We ran r2SCAN molecular dynamics on the recoil ejection of F from the surface of rearranged form of fluorinated wurtzite ZnO(10-10), with F (one trajectory with 6.042 eV imparted along the outward normal to the topmost atom, F, held to the surface by 2 F-Zn bonds, 1.34 nm² surface cell at 0 K) and found that its rise of the F (at 7.07 fs) is 0.54 Å, its rise of the F (at 15.2 fs) is 1.07 Å, its rise of the F (at 23.36 fs) is 1.51 Å, its rise of the F (at 35.31 fs) is 2.04 Å and its rise of the F (at 49.54 fs) is 2.57 Å.
We ran r2SCAN molecular dynamics on the recoil ejection of F from the surface of amorphous HfO2 with 6.7 OH per nm², then modified (added HF: 0.8 per nm²) (single recoil event of 8.904 eV, F knocked outward at 0° to the surface normal, starting 0.48 Å below the highest atom, 1 F-Hf bond to the substrate, 1.19 nm² supercell at 0 K) (remark: the fragment may still share charge with the slab where its flight was stopped; a learned potential made the glass) and found that its rise of the F (at 48.78 fs) is 3.56 Å and its rise of the F (at 57.78 fs) is 4.07 Å.